DFT results

Crystal & Symmetry & Theory & Electron effective mass m$_n$* (density of states) [m0] & N$_c$ at 300 K [cm⁻³] & Energy separation between the two lowest conduction bands [eV] & m$_h$* [m0] & Hole density-of-states effective mass [m0] & Hole effective density of states (Nv) at 300 K [cm⁻³] \\
\hline
NaAuS$_4$O$_{14}$ & P2$_1$/c & r²SCAN & 25 & 3.2e+21 & 0.00 & 11 & 7.8 & 5.4e+20 \\
ordered Cs$_{1.5}$Rb$_{0.5}$Po & P$\bar{4}$m2 & r2SCAN+rVV10 & 0.30 & 4.1e+18 & 0.81 & 3.1 & 3.5 & 1.6e+20 \\